According to r2SCAN+rVV10, InRe4C14O14I3 (space group C2/c) has a density of 4.13 g/cm³, an energy above competing phases of 272 meV/atom and a cohesive energy of 5.89 eV/atom.
According to r2SCAN+rVV10, La6Rh3Pd (space group P21/m) has a density of 7.27 g/cm³, an energy above competing phases of 45 meV/atom, a cohesive energy of 5.37 eV/atom and a states at Fermi level of 0.75 per eV per atom.
According to the study of a defect (r2SCAN, against HSE06's band edges), Co on Al's site in Ga3AlN4 (space group Pm) has a defect's formation energy in mid-gap, under the growth that favours it of 2.57 eV.
According to DD-RSH-CAM with spin-orbit coupling, huntite-type yttrium gallium borate has a calculated band gap of 8.66 eV.
According to r2SCAN meta-GGA, the (111) surface of TiTc (space group Pm-3m) has a work function of 3.93 eV.
At the HSE06 hybrid DFT level, Sr3SnO4 (space group Pmn21) shows a calculated band gap of 3.17 eV.
According to r2SCAN+rVV10, YIr2Si (space group P63/mmc) has a shear modulus of 98 GPa and a Young's modulus of 255 GPa.
According to r2SCAN meta-GGA, Ti5Cu (space group Cmmm) has a bulk modulus of 115 GPa.